DFT results

formula  space group  functional  K0 [GPa]
Au3Al3Se5S  Cm  MACE-MPA-0 (machine-learned potential)  64